Relaxed structures from a DFT study of an O vacancy near the interface of amorphous SiO2 on β-Ga2O3(-201)

They can include metastable forms and reference structures, such as a clean host or a free molecule. Learned potentials proposed many of the starting structures, and made any amorphous part.

A periodic cell (Ga60O155Si33), relaxed in r2SCAN:
248
Lattice="10.5862 0 0 0.3246 10.5813 0 0 0 27.0751" pbc="T T T"
Ga 8.057 0.589 0.383
Ga 4.055 6.747 0.384
Ga 10.405 3.002 0.644
O 9.82 1.149 0.841
O 8.093 9.366 0.902
O 5.792 7.182 0.983
O 1.557 3.07 1.076
O 3.543 5.148 1.059
O 9.269 6.434 1.112
O 2.048 0.297 1.206
Ga 6.401 8.845 1.31
O 10.804 8.816 1.269
O 6.941 1.603 1.397
O 2.981 7.992 1.436
O 4.138 2.425 1.461
O 6.347 4.496 1.543
O 5.151 10.114 1.5
O 9.099 3.761 1.701
Ga 0.168 0.17 2.245
Ga 5.306 1.212 2.333
Ga 7.433 3.168 2.3
Ga 4.565 4.129 2.297
Ga 9.074 8.472 2.28
Ga 2.467 2.172 2.401
Ga 6.532 6.13 2.414
Ga 3.537 9.643 2.391
Ga 1.44 7.73 2.523
Ga 9.542 5.353 2.607
O 7.249 8.003 2.993
O 0.803 1.563 3.34
O 10.192 7.255 3.349
O 9.567 10.055 3.257
O 3.508 0.768 3.424
O 1.721 9.409 3.375
O 5.791 2.85 3.463
O 7.934 5.412 3.542
O 5.099 5.671 3.528
O 6.38 0.084 3.632
O 3.067 3.595 3.564
O 2.276 6.477 3.629
O 8.513 2.263 3.711
O 0.187 4.414 3.65
O 4.536 8.546 3.659
Ga 8.046 0.576 4.188
Ga 10.218 2.715 4.18
Ga 1.89 4.777 4.236
Ga 3.98 6.897 4.234
Ga 6.198 9.037 4.261
Ga 3.418 0.985 5.271
Ga 5.589 3.104 5.264
Ga 9.977 7.33 5.264
Ga 1.551 9.486 5.264
Ga 7.767 5.253 5.373
O 1.071 7.791 5.806
O 3.238 9.885 5.844
O 5.097 1.428 5.873
O 7.277 3.57 5.883
O 9.494 5.663 5.865
O 0.043 0.076 6.026
O 8.748 8.517 5.957
O 7.887 0.718 6.063
O 2.26 2.161 6.093
O 10.102 2.853 6.057
O 4.449 4.272 6.108
O 1.688 4.939 6.087
O 6.577 6.449 6.056
O 3.818 7.048 6.078
O 6.018 9.178 6.083
Ga 9.389 10.055 7.04
Ga 6.096 0.384 7.122
Ga 0.701 1.594 7.09
Ga 8.303 2.478 7.076
Ga 2.903 3.686 7.123
Ga 10.519 4.566 7.105
Ga 5.042 5.817 7.107
Ga 2.089 6.691 7.082
Ga 7.203 7.95 7.108
Ga 4.235 8.833 7.115
O 9.502 1.252 8.087
O 3.272 5.441 8.121
O 0.541 6.111 8.112
O 5.426 7.571 8.091
O 2.679 8.233 8.096
O 7.622 9.685 8.074
O 4.867 10.374 8.126
O 6.782 1.893 8.18
O 1.105 3.341 8.158
O 8.953 3.981 8.158
O 10.418 8.968 8.235
O 1.704 0.513 8.325
O 6.098 4.747 8.328
O 8.256 6.836 8.283
O 3.922 2.634 8.387
Ga 9.944 7.3 8.831
Ga 7.776 5.172 8.915
Ga 1.514 9.418 8.863
Ga 3.383 0.963 8.977
Ga 5.601 3.088 8.971
Ga 9.337 1.369 9.932
Ga 7.419 9.841 9.948
Ga 0.949 3.446 10.039
Ga 3.121 5.548 9.978
Ga 5.255 7.694 9.956
O 6.984 8.11 10.394
O 9.147 10.268 10.392
O 4.814 5.99 10.475
O 0.407 1.793 10.581
O 2.628 3.9 10.615
O 9.815 7.332 10.681
O 4.171 8.943 10.68
O 1.309 9.448 10.694
O 5.968 0.389 10.816
O 3.143 1.165 10.791
O 5.606 3.262 10.83
O 7.657 5.224 10.786
O 2.016 6.797 10.752
O 10.35 4.599 10.925
O 8.307 2.313 11.265
Ga 7.967 7.062 11.607
Ga 10.211 9.195 11.603
Ga 0.49 6.202 11.69
Ga 2.685 8.389 11.746
Ga 5.728 4.946 11.813
Ga 1.481 0.719 11.901
Ga 6.414 1.864 11.976
Ga 3.539 2.823 12.015
Ga 8.764 4.16 11.989
Ga 4.655 10.473 11.956
O 8.636 8.675 12.457
O 10.372 0.187 12.642
O 6.362 6.501 12.629
O 2.93 10.023 12.693
O 4.754 1.608 12.79
O 4.188 4.443 12.849
O 0.691 7.878 12.824
Ga 9.117 1.429 12.935
O 1.922 2.325 12.926
O 8.964 5.974 12.945
O 1.417 5.176 13.009
O 3.643 7.304 13.003
O 6.964 3.717 13.167
O 5.689 9.396 13.182
O 7.47 0.769 13.341
O 9.68 3.125 13.349
Ga 7.468 9.536 13.541
Ga 3.086 5.71 13.611
Ga 0.84 3.558 13.735
Ga 5.375 7.658 13.722
Si 8.402 6.598 14.421
Si 0.549 7.902 14.459
O 7.373 7.874 14.528
Si 6.969 3.895 14.826
O 0.861 9.402 14.933
O 9.766 7.25 15.043
O 1.653 6.875 15.058
O 7.784 5.277 15.163
O 0.731 4.205 15.446
O 4.819 7.24 15.403
O 7.636 2.572 15.505
O 5.483 4.003 15.502
O 9.238 0.413 15.596
O 3.127 5.178 15.67
Si 1.485 5.514 15.959
Si 0.471 10.466 16.078
O 1.126 1.174 16.258
Si 8.082 1.287 16.373
O 3.226 2.806 16.417
Si 4.167 4.114 16.418
Si 4.838 8.036 16.767
O 3.887 9.377 16.829
O 6.835 0.367 16.863
O 6.364 8.491 17.149
Si 2.092 2.027 17.272
O 0.903 5.958 17.371
O 0.499 9.586 17.423
O 8.881 1.751 17.688
O 4.472 4.585 17.944
O 4.232 7.149 18.002
Si 6.732 9.818 17.987
O 2.976 1.065 18.196
O 8.034 4.16 18.217
O 1.259 2.979 18.292
Si 3.787 10.127 18.276
O 9.108 6.43 18.739
Si 4.837 5.917 18.842
Si 10.73 6.286 18.768
O 5.343 10.166 18.805
Si 8.414 2.734 18.864
O 6.438 6.144 18.879
Si 0.98 9.229 18.928
O 7.983 9.57 18.996
O 2.571 9.448 19.133
Si 7.865 5.473 19.158
O 0.722 7.683 19.285
O 7.058 2.171 19.557
Si 0.599 3.455 19.708
O 0.528 5.07 19.743
O 9.689 2.845 19.845
O 10.542 10.128 19.824
O 4.243 5.896 20.348
Si 8.995 9.81 20.252
O 7.886 4.982 20.702
O 1.402 3.026 21.014
O 8.096 0.443 21.129
Si 6.924 1.539 21.055
O 9.099 8.534 21.245
O 5.473 0.863 21.262
O 3.319 10.242 21.705
Si 4.332 5.573 21.96
O 7.282 2.721 22.088
Si 7.259 4.339 22.064
Si 4.126 0.787 22.155
O 3.509 2.259 22.183
O 5.692 4.722 22.171
Si 2.295 3.294 22.332
O 2.981 4.755 22.343
O 0.887 8.734 22.487
Si 9.825 8.586 22.703
Si 2.146 9.748 22.781
O 4.415 6.847 22.964
O 1.132 0.55 23.208
O 8.206 4.857 23.262
O 9.333 7.248 23.466
O 9.245 9.886 23.489
O 4.566 0.477 23.677
O 1.379 3.037 23.669
O 3.026 9.207 24.021
Si 8.222 6.238 24.116
O 6.688 6.679 24.137
Si 0.839 1.656 24.332
Si 5.171 7.156 24.406
Si 4.375 9.891 24.649
O 9.851 1.504 24.668
O 5.467 8.736 24.7
Si 8.988 0.12 24.882
O 7.675 0.574 25.678
O 8.605 6.05 25.658
O 4.312 6.618 25.651
O 1.555 1.301 25.76
O 9.987 9.589 25.891
O 4.056 10.506 26.115
O 0.349 7.09 26.341
O 1.86 9.259 26.349
Si 2.217 0.112 26.646
O 10.46 4.468 26.592
Ga 2.972 3.776 26.715
Si 9.82 5.924 26.693
Si 0.426 8.656 26.677

A periodic cell (Ga60O155Si33, charge +2), relaxed in r2SCAN:
248
Lattice="10.5862 0 0 0.3246 10.5813 0 0 0 27.0751" pbc="T T T"
Ga 3.945 6.68 0.242
Ga 7.88 0.511 0.337
O 3.39 4.989 0.8
O 5.642 7.108 0.945
O 9.642 0.893 0.97
O 7.918 9.309 0.969
O 10.644 6.089 1.099
O 2.064 0.404 1.213
O 1.296 3.077 1.203
O 2.838 7.921 1.226
O 10.761 8.868 1.188
Ga 6.19 8.785 1.263
O 6.798 1.579 1.353
O 3.958 2.368 1.395
Ga 10.182 2.568 1.382
O 8.925 3.857 1.431
O 6.133 4.474 1.466
O 4.979 10.072 1.488
Ga 1.204 7.447 2.123
Ga 7.263 3.2 2.207
Ga 4.396 4.05 2.241
Ga 5.171 1.171 2.305
Ga 3.343 9.565 2.346
Ga 2.374 2.055 2.446
Ga 6.322 6.08 2.414
Ga 0.344 10.489 2.35
Ga 9.526 5.347 2.493
Ga 8.725 8.583 2.531
O 6.981 7.958 3.018
O 0.496 1.612 3.123
O 9.846 7.227 3.248
O 1.581 9.323 3.291
O 5.638 2.818 3.411
O 7.817 5.326 3.377
O 4.821 5.633 3.399
O 9.402 10.035 3.417
O 3.361 0.729 3.459
O 8.415 2.26 3.545
O 2.892 3.577 3.471
O 2.046 6.413 3.463
O 6.235 0.041 3.578
O 10.607 4.297 3.586
O 4.327 8.486 3.586
Ga 7.838 0.643 4.206
Ga 1.713 4.737 4.201
Ga 3.72 6.859 4.176
Ga 10.046 2.671 4.297
Ga 5.944 9.037 4.261
Ga 5.476 3.059 5.247
Ga 9.831 7.296 5.235
Ga 1.437 9.42 5.227
Ga 3.307 0.932 5.326
Ga 7.659 5.212 5.282
O 0.951 7.716 5.7
O 5.013 1.37 5.833
O 7.198 3.511 5.776
O 9.388 5.598 5.761
O 3.128 9.811 5.801
O 8.623 8.498 5.916
O 10.537 0.06 5.969
O 7.78 0.731 6.048
O 2.122 2.134 6.048
O 1.559 4.898 6.036
O 6.463 6.408 5.96
O 3.675 6.985 6.012
O 9.974 2.815 6.093
O 4.325 4.228 6.053
O 5.879 9.146 6.065
Ga 9.285 10.035 7.019
Ga 0.596 1.552 7.125
Ga 8.169 2.468 7.116
Ga 2.785 3.655 7.115
Ga 10.394 4.551 7.117
Ga 4.932 5.775 7.057
Ga 1.973 6.652 7.055
Ga 7.092 7.911 7.067
Ga 4.121 8.797 7.119
Ga 5.981 0.363 7.155
O 5.321 7.521 8.041
O 2.559 8.193 8.043
O 7.521 9.662 8.04
O 9.399 1.226 8.083
O 1.004 3.32 8.142
O 8.827 3.978 8.124
O 3.164 5.404 8.084
O 0.416 6.1 8.052
O 4.744 10.347 8.096
O 6.653 1.886 8.156
O 8.166 6.797 8.211
O 10.339 8.928 8.164
O 1.626 0.463 8.293
O 3.829 2.59 8.339
O 6.007 4.708 8.263
Ga 9.834 7.287 8.82
Ga 7.659 5.167 8.918
Ga 1.416 9.378 8.857
Ga 3.286 0.935 8.99
Ga 5.483 3.081 8.982
Ga 5.194 7.651 9.941
Ga 9.289 1.327 9.96
Ga 3.057 5.518 9.969
Ga 7.377 9.79 9.951
Ga 0.894 3.42 10.056
O 6.937 8.047 10.33
O 9.117 10.206 10.332
O 4.765 5.939 10.431
O 0.378 1.746 10.546
O 2.591 3.856 10.582
O 4.114 8.909 10.646
O 1.953 6.765 10.735
O 9.756 7.304 10.66
O 1.252 9.411 10.676
O 5.931 0.353 10.798
O 3.097 1.137 10.79
O 5.561 3.238 10.827
O 7.595 5.198 10.778
O 10.287 4.571 10.909
O 8.267 2.272 11.278
Ga 7.903 7.04 11.61
Ga 10.164 9.167 11.602
Ga 0.423 6.175 11.697
Ga 2.637 8.353 11.739
Ga 5.676 4.925 11.817
Ga 1.438 0.697 11.913
Ga 6.39 1.823 11.971
Ga 3.501 2.798 12.027
Ga 8.712 4.129 12.003
Ga 4.617 10.439 11.954
O 8.56 8.673 12.404
O 10.322 0.163 12.625
O 6.307 6.485 12.613
O 2.889 9.99 12.674
O 4.725 1.577 12.774
O 4.144 4.419 12.842
O 0.666 7.876 12.816
O 1.881 2.302 12.919
O 8.953 5.975 12.923
Ga 9.089 1.405 13.013
O 1.382 5.144 12.982
O 3.618 7.277 12.993
O 6.982 3.702 13.176
O 5.658 9.362 13.162
O 7.435 0.744 13.366
O 9.666 3.106 13.356
Ga 3.04 5.693 13.612
Ga 7.431 9.512 13.553
Ga 5.339 7.637 13.74
Ga 0.822 3.545 13.761
Si 8.425 6.596 14.423
O 7.37 7.849 14.511
Si 0.571 7.904 14.462
Si 7.026 3.885 14.843
O 1.663 6.838 15.021
O 9.778 7.269 15.033
O 0.907 9.391 14.958
O 7.848 5.265 15.163
O 4.84 7.279 15.445
O 7.705 2.577 15.549
O 5.543 4.033 15.499
O 0.778 4.198 15.467
O 9.34 0.455 15.636
O 3.175 5.195 15.693
Si 1.535 5.507 15.981
Si 0.567 10.469 16.117
O 1.247 1.161 16.29
Si 8.192 1.319 16.446
O 3.329 2.816 16.397
Si 4.241 4.142 16.432
Si 4.927 8.059 16.819
O 3.97 9.389 16.911
O 6.959 0.397 16.962
O 6.46 8.525 17.16
Si 2.224 2.032 17.279
O 0.982 5.988 17.389
O 0.612 9.596 17.468
O 9.026 1.776 17.744
O 4.571 4.604 17.96
Si 6.838 9.819 18.046
O 4.388 7.163 18.08
O 3.136 1.112 18.217
O 1.417 3.016 18.291
O 8.364 4.215 18.302
Si 3.904 10.165 18.345
Si 0.296 6.326 18.821
O 9.268 6.535 18.839
Si 8.656 2.77 18.945
Si 5.01 5.909 18.871
O 6.616 6.091 18.874
O 5.459 10.169 18.883
Si 1.097 9.26 18.98
O 8.076 9.522 19.06
Si 8.068 5.516 19.223
O 2.673 9.543 19.223
O 0.923 7.701 19.337
O 7.266 2.304 19.648
Si 0.825 3.48 19.734
O 0.685 5.091 19.779
O 9.942 2.811 19.932
O 10.622 10.121 19.872
Si 9.08 9.805 20.305
O 4.502 5.891 20.419
O 8.094 5.057 20.783
O 1.761 3.096 20.988
Si 7.093 1.644 21.125
O 8.153 0.444 21.158
O 5.579 1.1 21.332
O 9.209 8.58 21.372
O 3.411 10.398 21.819
Si 4.623 5.599 22.025
O 7.593 2.77 22.184
Si 7.521 4.393 22.151
Si 4.295 0.86 22.283
O 5.935 4.687 22.274
Si 2.503 3.401 22.387
O 3.241 4.84 22.45
O 3.656 2.303 22.58
O 0.993 8.919 22.609
Si 9.935 8.738 22.813
Si 2.304 9.841 22.922
O 4.867 6.873 23.03
O 8.427 4.993 23.357
O 9.411 10.125 23.505
O 1.459 0.628 23.605
O 1.422 3.218 23.629
O 4.861 0.285 23.692
O 9.445 7.457 23.693
O 3.215 9.111 24.049
Si 8.515 6.275 24.344
Si 1.026 1.894 24.46
Si 5.413 7.08 24.57
O 6.978 6.643 24.677
Si 4.517 9.827 24.716
Si 9.059 0.293 24.925
O 10.095 1.587 24.934
O 5.542 8.648 25.069
O 7.71 0.81 25.636
O 4.354 6.402 25.582
O 9.239 5.902 25.775
O 1.94 1.939 25.922
O 9.743 9.62 25.947
O 1.051 4.809 26.009
O 3.769 0.05 26.078
O 0.762 7.455 26.131
O 1.63 9.921 26.159
Si 10.689 6.006 26.478
Si 0.44 8.954 26.609
Si 2.333 0.461 26.662
Ga 2.239 3.888 26.975

A periodic cell (Ga60O155Si33, charge +1, net moment 1 μB), relaxed in r2SCAN:
248
Lattice="10.5862 0 0 0.3246 10.5813 0 0 0 27.0751" pbc="T T T"
Ga 4.084 6.826 0.304
Ga 7.992 0.58 0.37
Ga 10.282 2.878 0.725
O 9.778 1.105 0.88
Ga 1.738 4.875 0.897
O 3.509 5.183 0.95
O 5.8 7.168 0.933
O 8.056 9.37 0.893
O 9.175 6.54 1.089
O 2.07 0.372 1.231
O 1.42 3.102 1.222
Ga 6.375 8.835 1.325
O 10.786 8.893 1.262
O 6.916 1.608 1.405
O 2.991 8.004 1.361
O 4.109 2.371 1.494
O 9.006 3.855 1.546
O 6.273 4.481 1.497
O 5.118 10.097 1.495
Ga 0.154 0.082 2.306
Ga 7.394 3.19 2.299
Ga 4.55 4.058 2.268
Ga 9.042 8.458 2.271
Ga 5.298 1.182 2.35
Ga 2.479 2.074 2.433
Ga 6.493 6.109 2.39
Ga 1.436 7.598 2.427
Ga 3.522 9.608 2.414
Ga 9.52 5.402 2.596
O 7.218 7.969 2.975
O 0.789 1.518 3.342
O 10.13 7.222 3.345
O 1.713 9.32 3.337
O 9.534 10.02 3.281
O 3.5 0.719 3.47
O 5.778 2.844 3.471
O 2.99 3.631 3.463
O 7.888 5.327 3.496
O 5.036 5.644 3.452
O 6.373 0.055 3.614
O 8.537 2.253 3.628
O 0.155 4.378 3.598
O 4.541 8.499 3.64
O 2.279 6.457 3.656
Ga 8.029 0.584 4.18
Ga 10.22 2.682 4.203
Ga 1.845 4.769 4.272
Ga 3.981 6.865 4.261
Ga 6.191 9.012 4.271
Ga 1.542 9.432 5.249
Ga 3.414 0.931 5.323
Ga 5.583 3.072 5.285
Ga 9.954 7.308 5.273
Ga 7.753 5.22 5.358
O 9.485 5.62 5.827
O 1.056 7.745 5.798
O 3.228 9.823 5.835
O 5.103 1.388 5.87
O 7.284 3.529 5.857
O 8.726 8.494 5.949
O 0.044 0.043 6.005
O 7.889 0.706 6.046
O 6.557 6.42 6.024
O 2.252 2.139 6.08
O 10.098 2.824 6.056
O 4.424 4.246 6.088
O 1.663 4.905 6.098
O 3.81 7.012 6.091
O 6.007 9.15 6.082
Ga 9.383 10.031 7.033
Ga 6.09 0.354 7.138
Ga 0.695 1.56 7.096
Ga 8.292 2.45 7.088
Ga 2.89 3.654 7.143
Ga 10.499 4.54 7.12
Ga 5.031 5.784 7.114
Ga 2.073 6.664 7.101
Ga 7.19 7.919 7.107
Ga 4.224 8.797 7.133
O 9.499 1.224 8.082
O 8.938 3.956 8.149
O 3.26 5.406 8.123
O 0.518 6.086 8.104
O 5.425 7.536 8.089
O 2.667 8.2 8.1
O 7.618 9.662 8.067
O 4.852 10.347 8.116
O 6.773 1.868 8.172
O 1.097 3.311 8.159
O 10.415 8.936 8.215
O 1.708 0.477 8.31
O 6.099 4.707 8.306
O 8.253 6.799 8.258
O 3.924 2.595 8.376
Ga 9.929 7.279 8.837
Ga 7.766 5.147 8.922
Ga 1.503 9.391 8.867
Ga 3.377 0.932 8.991
Ga 5.595 3.058 8.983
Ga 9.343 1.337 9.941
Ga 3.121 5.519 9.991
Ga 5.258 7.663 9.966
Ga 7.425 9.812 9.955
Ga 0.952 3.418 10.051
O 6.993 8.074 10.375
O 9.158 10.232 10.375
O 4.823 5.952 10.46
O 0.419 1.757 10.571
O 2.637 3.864 10.609
O 2.01 6.769 10.746
O 9.812 7.305 10.681
O 4.171 8.918 10.669
O 1.307 9.42 10.692
O 5.971 0.366 10.805
O 3.144 1.138 10.796
O 5.617 3.236 10.831
O 7.66 5.198 10.784
O 10.349 4.572 10.922
O 8.315 2.283 11.269
Ga 7.968 7.039 11.612
Ga 10.213 9.171 11.609
Ga 0.486 6.176 11.697
Ga 2.684 8.363 11.742
Ga 5.731 4.918 11.819
Ga 1.483 0.696 11.914
Ga 6.422 1.833 11.977
Ga 3.54 2.799 12.03
Ga 8.765 4.133 11.995
Ga 4.657 10.448 11.957
O 8.629 8.659 12.446
O 10.372 0.164 12.641
O 6.362 6.481 12.618
O 2.933 9.995 12.691
O 4.76 1.582 12.788
O 4.191 4.42 12.847
O 0.694 7.862 12.824
O 1.921 2.303 12.931
O 8.974 5.954 12.943
Ga 9.122 1.405 12.962
O 1.422 5.149 13.005
O 3.651 7.274 12.983
O 6.978 3.697 13.168
O 5.696 9.371 13.17
O 7.471 0.745 13.345
O 9.687 3.103 13.355
Ga 3.088 5.69 13.616
Ga 7.472 9.512 13.55
Ga 5.376 7.637 13.715
Ga 0.845 3.54 13.751
Si 8.417 6.579 14.425
O 7.38 7.848 14.524
Si 0.564 7.89 14.462
Si 6.989 3.874 14.83
O 0.88 9.385 14.943
O 1.668 6.855 15.047
O 9.779 7.237 15.043
O 7.803 5.257 15.164
O 4.809 7.244 15.393
O 7.659 2.554 15.512
O 5.501 3.986 15.5
O 0.741 4.196 15.458
O 9.262 0.402 15.597
O 3.144 5.16 15.657
Si 1.506 5.502 15.962
Si 0.491 10.45 16.091
O 1.148 1.156 16.283
Si 8.11 1.272 16.384
O 3.241 2.79 16.409
Si 4.183 4.096 16.411
Si 4.841 8.04 16.757
O 3.891 9.38 16.839
O 6.862 0.358 16.882
O 6.371 8.489 17.128
Si 2.12 2.016 17.285
O 0.953 5.96 17.38
O 0.508 9.57 17.437
O 8.923 1.727 17.697
O 4.478 4.574 17.937
O 4.243 7.145 17.992
Si 6.747 9.798 17.988
O 3.018 1.07 18.213
O 8.134 4.16 18.173
O 1.302 2.976 18.312
Si 3.806 10.124 18.29
O 9.146 6.452 18.711
Si 4.87 5.913 18.81
O 6.474 6.124 18.794
Si 10.767 6.29 18.769
O 5.363 10.14 18.819
Si 8.474 2.739 18.854
Si 0.993 9.227 18.945
O 7.994 9.526 19
Si 7.907 5.478 19.092
O 2.583 9.462 19.153
O 0.755 7.679 19.311
O 7.092 2.223 19.536
Si 0.641 3.458 19.723
O 0.545 5.071 19.751
O 10.542 10.117 19.839
O 9.736 2.832 19.859
O 4.316 5.913 20.336
Si 8.99 9.806 20.255
O 7.899 4.992 20.637
Si 6.93 1.584 21.025
O 1.462 3.055 21.038
O 8.059 0.447 21.103
O 5.444 0.976 21.223
O 9.095 8.568 21.304
O 3.282 10.348 21.734
Si 4.397 5.608 21.944
Si 7.301 4.366 22.01
O 7.336 2.748 22.07
Si 4.144 0.841 22.173
O 5.739 4.736 22.174
O 3.533 2.309 22.343
O 3.031 4.822 22.349
Si 2.331 3.365 22.363
O 0.876 8.835 22.551
Si 9.816 8.687 22.756
Si 2.16 9.817 22.837
O 4.536 6.887 22.947
O 8.263 4.945 23.169
O 1.198 0.605 23.389
O 9.263 10.034 23.493
O 4.674 0.41 23.639
O 9.312 7.382 23.585
O 1.398 3.154 23.708
O 3.081 9.197 24.013
Si 8.271 6.244 24.125
O 6.74 6.654 24.318
Si 0.885 1.786 24.415
Si 5.208 7.153 24.43
O 9.888 1.644 24.748
Si 4.412 9.898 24.654
O 5.474 8.719 24.825
Si 8.979 0.272 24.88
O 8.777 5.807 25.596
O 4.263 6.57 25.597
O 7.657 0.723 25.664
O 1.601 1.541 25.876
O 9.922 9.73 25.913
O 3.735 0.027 26.074
O 0.304 7.275 26.302
O 1.817 9.46 26.319
Si 2.252 0.268 26.662
Si 9.852 6.088 26.724
Si 0.402 8.836 26.674
O 0.203 4.734 26.851
